Computed values

reaction Ru(Cp)* + H* → Ru* + CpH* on Ru(10-15) / harmonic transition-state theory on RPBE//rev-vdW-DF2 (remark: an adsorbate's ring lies on the surface, and has nearly left its metal; the saddle is only one stage's, and another may be higher; the barrier may be far too high, as the path may not begin at the reactant's lowest pose; DFT didn't follow the whole path) / log10 of the forward rate constant in site⁻¹ s⁻¹ at 200 °C and unit coverages: -3.8 / log10 of the forward rate constant in site⁻¹ s⁻¹ at 300 °C and unit coverages: -0.9 / log10 of the forward rate constant in site⁻¹ s⁻¹ at 400 °C and unit coverages: 1.2